| compound | system | functional | remark | binding energy (positive if bound) relative to 2 separate atoms of interstitial F 0.9 Å into the amorphous HfO2 (Fermi level at the VBM of monolayer WS2) [eV] | binding energy (positive if bound) relative to 2 separate atoms of interstitial F 0.9 Å into the amorphous HfO2 (Fermi level at mid-gap of monolayer WS2) [eV] | binding energy (positive if bound) relative to 2 separate atoms of interstitial F 0.9 Å into the amorphous HfO2 (Fermi level at the CBM of monolayer WS2) [eV] |
|---|---|---|---|---|---|---|
| V_S–2F complex near the a-HfO2/monolayer WS2 interface | d = 1.5 Å from interface 1 into ML WS2 | HSE06+D3(BJ) | one site in one model; includes a wider rearrangement of the stack; not checked against measurements | 1.70 | -1.06 | -2.86 |